Computed values

[r²SCANh] Nb10 O40 Pd1 Sr8 Tl4 W1 (P4/m, #83): formation energy from the elements = -2.78 eV per atom
[r²SCAN+rVV10] InGe6Se8 (R-3): density = 5.19 g/cm3, signed distance to the hull of all other phases (positive above) = 117 meV/atom, cohesive energy = 3.46 eV per atom, DOS at EF = 0.38 per eV per atom
[r2SCAN] C2 Nb2 Sn1 Ta1 (P6_3/mmc, #194): bulk modulus K = 212 GPa
[the study of a defect (r²SCAN+rVV10, against HSE06's band edges, with one trapped carrier's self-interaction removed)] Be2 Te3 Zn1 (Cc, #9), antimony on the tellurium site (Sb_Te): energy of formation of the defect with the Fermi energy at the gap centre, in the growth limit that favours it = 0.14 eV
[r2SCAN] (01-12)-oriented B2 C1 Th1 surface (R-3m, #166): surface energy γ = 1.68 J/m2
[r²SCAN with the RPA's correction] Li2TiN2 (Pmma), neutral N vacancy: RPA-corrected nitrogen vacancy formation energy = 3.97 eV
[r2SCAN] Ir4Ge3Sb6Se3 (R-3), (02-21) surface (remark: on (02−21)): energy barrier for dissociating gaseous H2 on the surface (r²SCAN) = 0 eV
[r2SCAN] chalcopyrite LiGaTe2 (I-42d): density = 4.59 g/cm3, signed distance to the hull of all other phases (positive above) = -30 meV/atom, cohesive energy = 2.98 eV per atom